Computed values

Within HSE06, LiAg2GaF6 in Fm-3m, no. 225 is found to have a computed least direct gap of 4.67 eV.

Within HSE06, HgBeF4 in I4_1/a, no. 88 is found to have a computed least direct gap of 5.06 eV.